{"compound": "gas-phase electron-impact dissociative ionization e + VOCl2 → VOCl⁺ + Cl + 2e", "method": "r2SCAN-D4//ωB97X-D3(BJ)", "remark": "not checked against measurements; an electronic state is unsure", "0 K thermochemical limit for the reaction [eV]": 12.96}
{"compound": "gas-phase ion-pair formation e⁻ + TiMeF → TiMe⁺ + F⁻ + e⁻", "method": "B2GP-PLYP-D3(BJ)//ωB97X-D3(BJ)", "remark": "not checked against measurements", "0 K thermochemical limit for the reaction [eV]": 9.38}